Relaxed structures from a DFT study of a free-standing 1.13 nm thick (110) film of CoSi2 (Fm-3m); 6 atomic layers, with 5 N atoms/nm² adsorbed in an ordered layer on the top face

They can include metastable forms, forms that only their symmetry keeps from distorting, and reference structures, such as a clean host or a free molecule. Many lattices were held, and may come from another functional.

A film (6 Co, 1 N and 12 Si atoms), relaxed in PBEsol:
19
Lattice="3.757 0 0 0 5.3132 0 0 0 24.4" pbc="T T F"
Co 1.884 2.659 7.477
Si 0.005 1.337 7.56
Si 0.005 3.981 7.56
Co 0.003 0.003 9.395
Si 1.882 1.345 9.36
Si 1.882 3.974 9.359
Si 3.755 1.327 11.267
Co 1.876 2.661 11.253
Si 3.755 3.993 11.268
Si 1.871 1.339 13.127
Si 1.871 3.984 13.126
Co 3.75 0.005 13.177
Si 3.74 1.106 15.086
Co 1.872 2.664 15.081
Si 3.736 4.221 15.09
N 3.754 2.663 15.591
Co 3.742 0.008 17.024
Si 1.863 1.267 17.071
Si 1.863 4.062 17.071

A film (6 Co, 1 N and 12 Si atoms), relaxed in PBEsol:
19
Lattice="3.757 0 0 0 5.3132 0 0 0 24.4" pbc="T T F"
Si 0.01 1.342 7.542
Co 1.889 2.661 7.455
Si 0.011 3.981 7.537
Si 1.886 1.342 9.334
Si 1.887 3.976 9.334
Co 0.009 0.002 9.373
Si 3.754 1.333 11.248
Co 1.875 2.659 11.212
Si 3.753 3.984 11.247
Co 3.746 0.002 13.124
Si 1.868 1.335 13.095
Si 1.868 3.983 13.094
Si 3.741 1.295 15.018
Co 1.862 2.659 14.976
Si 3.741 4.024 15.019
Si 1.859 1.432 16.903
Si 1.86 3.891 16.9
Co 3.735 0.006 17.218
N 3.753 0.035 18.783

A film (6 Co, 1 N and 12 Si atoms), relaxed in PBEsol:
19
Lattice="3.757 0 0 0 5.3132 0 0 0 24.4" pbc="T T F"
Co 1.768 2.661 7.505
Si 3.646 1.344 7.577
Si 3.646 3.979 7.574
Co 3.649 0.004 9.409
Si 1.769 1.346 9.382
Si 1.769 3.976 9.381
Si 3.652 1.348 11.264
Co 1.776 2.662 11.282
Si 3.652 3.975 11.264
Co 3.623 0.005 13.113
Si 1.756 1.347 13.165
Si 1.756 3.977 13.165
Si 3.64 1.341 14.954
Si 3.64 3.979 14.953
Co 1.735 2.661 15.144
Co 0.323 0.003 16.672
Si 2.347 1.397 17.104
Si 2.346 3.928 17.106
N 1.624 0.007 17.95

A film (6 Co, 1 N and 12 Si atoms), relaxed in PBEsol:
19
Lattice="3.757 0 0 0 5.3132 0 0 0 24.4" pbc="T T F"
Co 1.879 2.663 7.492
Si 0.001 1.351 7.566
Si 0.001 3.976 7.566
Co 0.001 0.007 9.392
Si 1.879 1.349 9.369
Si 1.879 3.978 9.369
Si 0.001 1.334 11.26
Co 1.879 2.663 11.269
Si 0.001 3.992 11.26
Co 0.001 0.007 13.148
Si 1.879 1.326 13.129
Si 1.879 4.001 13.129
Si 0.001 1.34 15.007
Co 1.879 2.663 14.999
Si 0.001 3.986 15.007
Co 0.001 0.007 16.781
Si 1.879 1.277 16.958
Si 1.879 4.049 16.958
N 1.879 2.663 17.908

A film (6 Co, 1 N and 12 Si atoms), relaxed in r2SCAN:
19
Lattice="3.757 0 0 0 5.3132 0 0 0 24.4" pbc="T T F"
Co 1.879 2.663 7.495
Si 0.001 1.353 7.574
Si 0.001 3.974 7.574
Co 0.001 0.007 9.392
Si 1.879 1.347 9.374
Si 1.879 3.98 9.374
Si 0.001 1.335 11.264
Co 1.879 2.663 11.272
Si 0.001 3.991 11.264
Co 0.001 0.007 13.145
Si 1.879 1.332 13.14
Si 1.879 3.995 13.14
Si 0.001 1.339 15
Co 1.879 2.663 15.029
Si 0.001 3.988 15
Co 0.001 0.007 16.761
Si 1.879 1.237 16.974
Si 1.879 4.09 16.974
N 1.879 2.663 17.821

A film (6 Co, 1 N and 12 Si atoms), relaxed in PBEsol:
19
Lattice="3.757 0 0 0 5.3132 0 0 0 24.4" pbc="T T F"
Co 1.878 2.731 7.498
Si 3.757 1.397 7.581
Si 3.757 4.066 7.581
Co 3.757 0.075 9.438
Si 1.878 1.416 9.378
Si 1.878 4.047 9.378
Si 3.757 1.398 11.306
Co 1.878 2.731 11.261
Si 3.757 4.065 11.306
Si 1.878 1.401 13.135
Si 1.878 4.062 13.135
Co 3.757 0.075 13.226
Co 1.878 2.731 14.986
Si 3.757 1.391 15.101
Si 3.757 4.072 15.101
Si 1.878 1.602 16.952
Si 1.878 3.861 16.952
Co 3.757 0.075 17.054
N 1.878 0.075 17.808

A film (6 Co, 1 N and 12 Si atoms), relaxed in r2SCAN:
19
Lattice="3.757 0 0 0 5.3132 0 0 0 24.4" pbc="T T F"
Co 1.878 2.731 7.503
Si 3.757 1.403 7.596
Si 3.757 4.06 7.596
Co 3.757 0.075 9.442
Si 1.878 1.414 9.383
Si 1.878 4.049 9.383
Si 3.757 1.402 11.313
Co 1.878 2.731 11.263
Si 3.757 4.061 11.313
Si 1.878 1.401 13.139
Si 1.878 4.062 13.139
Co 3.757 0.075 13.23
Co 1.878 2.731 14.995
Si 3.757 1.402 15.094
Si 3.757 4.061 15.094
Co 3.757 0.075 17.049
Si 1.878 1.615 16.95
Si 1.878 3.848 16.95
N 1.878 0.075 17.748

A film (6 Co, 1 N and 12 Si atoms, net moment 0.9 μB), relaxed in r2SCAN:
19
Lattice="3.757 0 0 0 5.3132 0 0 0 24.4" pbc="T T F"
Co 1.878 2.731 7.501
Si 3.757 1.413 7.6
Si 3.757 4.05 7.6
Co 3.757 0.075 9.428
Si 1.878 1.415 9.384
Si 1.878 4.048 9.384
Si 3.757 1.402 11.304
Co 1.878 2.731 11.263
Si 3.757 4.061 11.304
Si 1.878 1.398 13.137
Si 1.878 4.065 13.137
Co 3.757 0.075 13.208
Co 1.878 2.731 14.995
Si 3.757 1.392 15.089
Si 3.757 4.071 15.089
Si 1.878 1.605 16.954
Si 1.878 3.858 16.954
Co 3.757 0.075 17.061
N 1.878 0.075 17.788
